With r2SCAN+D3(BJ), we obtain for gallium-site gold (site 1 of 2) in 3R-GaSe (sublattice concentration 1/14) an a of 3.801 angstrom, a c lattice constant of 23.54 angstrom, an average distance from the dopant site to its 4 nearest neighbors of 2.514 angstrom and a relative variation of the volume per atom of 0.038 %.

Calculations on silicon-site boron (site 1 of 3) in Sn$_2$Si$_3$ in I$\bar{4}$m2 (B doping level: 8.33%) with r2SCAN yield an a of 4.080 angstrom, a c lattice constant of 29.58 angstrom, an average distance from the dopant site to its 4 nearest neighbors of 2.227 angstrom and a relative variation of the volume per atom of -4.062 %.

Calculations on sulfur-site antimony (next to 3 Bi) in ScBiS$_3$ in P2$_1$/m (sublattice concentration 1/24) with HSE06 yield an a of 6.383 angstrom, a lattice constant b of 3.845 angstrom, a c lattice constant of 11.39 angstrom, an average distance from the dopant site to its 3 nearest neighbors of 3.115 angstrom and a relative variation of the volume per atom of 1.261 %.

Calculations on Ga$_4$TeSe$_3$ in P2$_1$/m with r2SCAN+D3(BJ) yield an a of 6.632 angstrom, a lattice constant b of 3.839 angstrom and a c lattice constant of 16.45 angstrom.

With HSE06, we obtain for Sr$_4$P$_2$ClBr in P2/m an a of 7.730 angstrom, a lattice constant b of 4.446 angstrom, a c lattice constant of 7.703 angstrom, a density of 3.510 g/cm^3, a nearest-neighbor distance averaged over all atoms of 3.071 angstrom and a conventional unit cell angle β of 109.4 degrees.

With r2SCAN, we obtain for aluminum-site tin in sodalite-type Sr$_4$Al$_6$O$_{12}$S (sublattice concentration 1/12) an a of 9.332 angstrom, an average distance from the dopant site to its 4 nearest neighbors of 2.048 angstrom and a relative variation of the volume per atom of 1.900 %.

With r2SCAN, we obtain for cobalt-site nickel in TaCo$_3$ in P6$_3$/mmc (sublattice concentration 1/18) an a of 5.118 angstrom, a c lattice constant of 4.119 angstrom, an average distance from the dopant site to its 12 nearest neighbors of 2.545 angstrom and a relative variation of the volume per atom of 0.113 %.

Calculations on Y3RhPd2Sn3 in P31m with r2SCAN (remark: doubtful: the k-mesh, or the interpolation on it, may be too coarse) yield an a of 7.649 angstrom and a c lattice constant of 3.798 angstrom.

Calculations on L12 AuCu$_3$ with r2SCAN yield an a of 3.735 angstrom, a density of 12.36 g/cm^3, a nearest-neighbor distance averaged over all atoms of 2.641 angstrom and a minimum interatomic distance of 2.641 angstrom. Experiment gives it a = 3.75 Å (L1_2).

With r2SCAN+D3(BJ), we obtain for Bi$_2$Sb$_4$Se$_3$Te$_6$ in Cm an a of 20.52 angstrom, a lattice constant b of 4.230 angstrom, a c lattice constant of 14.12 angstrom, a density of 6.683 g/cm^3, a nearest-neighbor distance averaged over all atoms of 2.992 angstrom and a conventional unit cell angle β of 129.3 degrees.

With r2SCAN, we obtain for MgScPt in Pnma an a of 6.671 angstrom, a lattice constant b of 4.114 angstrom, a c lattice constant of 8.286 angstrom, a density of 7.722 g/cm^3, a nearest-neighbor distance averaged over all atoms of 2.710 angstrom and a minimum interatomic distance of 2.683 angstrom.

With r2SCAN, we obtain for niobium-site tantalum (site 1 of 2) in monoclinic Nb$_6$C$_5$ in C2/m (sublattice concentration 1/18) an a of 5.489 angstrom, a lattice constant b of 9.489 angstrom, a c lattice constant of 5.478 angstrom, an average distance from the dopant site to its 5 nearest neighbors of 2.196 angstrom and a relative variation of the volume per atom of -0.102 %.